{"formula": "PtSc2MoO6", "sg": "Cmmm", "xc": "r²SCAN", "computed E_gap [eV]": 1.18}
{"formula": "silver tungsten sulfide", "sg": "I-42m", "xc": "HSEsol", "computed E_gap [eV]": 2.13}
{"formula": "perovskite strontium stannate", "sg": "Pnma", "xc": "r2SCAN+rVV10", "computed E_gap [eV]": 2.70, "experiment": "band gap 4.27 eV (orthorhombic perovskite, indirect)"}
{"formula": "Rb2MgPb4", "sg": "Cmc21", "xc": "GGA-PBE", "computed E_gap [eV]": 0.52}
{"formula": "perovskite CaTcO3", "xc": "HSE", "computed E_gap [eV]": 2.59}
{"formula": "LaGa2Ge2", "sg": "R-3m", "case": "without spin polarization", "xc": "r²SCAN", "computed E_gap [eV]": 0.00}
{"formula": "WC-type niobium nitride", "sg": "P-6m2", "xc": "GGA-PBE", "computed E_gap [eV]": 0.00, "experiment": "NbN (phase not stated): band gap 0 eV (a metal, no gap)"}
{"formula": "Si5As2P2H8", "sg": "C2", "xc": "HSE", "computed E_gap [eV]": 1.94}
{"formula": "Li7Pt", "sg": "P-6m2", "xc": "r²SCAN", "computed E_gap [eV]": 0.00}
{"formula": "K3Mg2F7", "sg": "I4/mmm", "xc": "HSE", "computed E_gap [eV]": 9.01}
{"formula": "TlCuF3", "sg": "P4/mmm", "xc": "HSE", "computed E_gap [eV]": 0.21}
{"formula": "Pb2LuSbO6", "sg": "R3", "xc": "HSE", "computed E_gap [eV]": 4.10}
{"formula": "Tl2PbCr2O8", "sg": "R-3m", "xc": "HSE", "computed E_gap [eV]": 2.93}
{"formula": "La2AgIn3", "sg": "P3m1", "xc": "HSE", "computed E_gap [eV]": 0.00}
{"formula": "SrMn2O4", "sg": "P2/c", "xc": "r2SCAN+U+rVV10", "computed E_gap [eV]": 2.18}
{"formula": "K3As11", "sg": "C2", "xc": "HSE", "computed E_gap [eV]": 2.13}